[HSE] V_O near the Al2SiO5/GaN(0001) interface, 2.5 Å into the amorphous Al2SiO5 from interface 2, the N face, (000-1), of GaN against Al2SiO5, at a site bonded to 1 Al + 1 Si (remark: one site in one model; a metastable level; a nearby site is lower; a lower state of another sort isn't counted; not converged with the cell's size; a lower structure may be missing; this method missed its lab check): thermodynamic charge-state transition energy (+2/+1) from the valence band top of GaN = 2.39 eV, depth of the (+2/+1) level below the GaN conduction band minimum = 0.82 eV, Fermi level above the amorphous Al2SiO5 VBM at which charge states +2 and +1 have equal formation energy = 3.30 eV, trap depth below the conduction band of amorphous Al2SiO5, +2/+1 transition = 2.41 eV
[r²SCAN] O vacancy with 2 H atoms added near the interface between SiO2 and the polar faces of GaN, 1.4 Å into the amorphous SiO2 from interface 2, the N face, (000-1), of GaN against SiO2 (remark: one site in one model; a metastable level in HSE06; the passivant doesn't stay bonded at the defect; the defect moves or rebonds away from this site; a nearby site is lower; a lower state of another sort isn't counted; includes a wider rearrangement of the stack; the same calculation in HSE06 missed its lab check): thermodynamic charge-state transition energy (+4/+3) from the valence band top of GaN = 0.52 eV
[HISS] interstitial O near the Al2O3/GaN(0001) interface, 0.1 Å into the amorphous Al2O3 from interface 2, the N face, (000-1), of GaN against Al2O3, bonded to 3 Al at charge 0, bonded to 3 Al at charge -2 (remark: one site in one model; a metastable level in HSE06; includes a wider rearrangement of the stack; the defect moves or rebonds away from this site; not converged with the cell's size; its depth differs with its charge; the same calculation in HSE06 missed its lab check): thermodynamic charge-state transition energy (0/-1) from the valence band top of GaN = 2.57 eV, thermodynamic charge-state transition energy (-1/-2) from the valence band top of GaN = 1.38 eV
[HSE] Ga-site vacancy close to the HfO2/GaN(0001) interface, 3.5 Å into the GaN from interface 1, the Ga face, (0001), of GaN against HfO2, at a site bonded to 4 N (remark: one site in one model; the defect moves or rebonds away from this site; includes a wider rearrangement of the stack; not converged with the cell's size; an unsure charge correction; this method missed its lab check): thermodynamic charge-state transition energy (+4/+3) from the valence band top of GaN = 0.24 eV, depth of the (+4/+3) level below the GaN conduction band minimum = 2.97 eV, Fermi level above the amorphous HfO2 VBM at which charge states +4 and +3 have equal formation energy = 1.33 eV, trap depth below the conduction band of amorphous HfO2, +4/+3 transition = 4.23 eV
[TASK] F on N's site with added H near the interface of Si3N4 on the polar faces of GaN, 3.2 Å into the GaN from interface 1, the Ga face, (0001), of GaN against Si3N4 (remark: one site in one model; a metastable level in HSE06; its depth differs with its charge; the same calculation in HSE06 missed its lab check): thermodynamic charge-state transition energy (+3/+2) from the valence band top of GaN = 2.06 eV
[HSE] Si on Ga's site with added H near the interface of pseudomorphic Al0.25Ga0.75N on GaN(0001), 4.2 Å into the Al0.25Ga0.75N from interface 1, the Ga face, (0001), of GaN against Al0.25Ga0.75N (remark: one site in one model; the passivant doesn't stay bonded at the defect; its depth differs with its charge; this method missed its lab check): thermodynamic charge-state transition energy (+2/0) from the valence band top of GaN = 2.44 eV
[TASK] a Ga vacancy near the interface of pseudomorphic Al0.5Ga0.5N on GaN(0001), 1.6 Å into the Al0.5Ga0.5N from interface 1, the Ga face, (0001), of GaN against Al0.5Ga0.5N, at a site bonded to 4 N (remark: one site in one model; a metastable level in HSE06; the defect moves or rebonds away from this site; the same calculation in HSE06 missed its lab check): thermodynamic charge-state transition energy (+3/+2) from the valence band top of GaN = 0.36 eV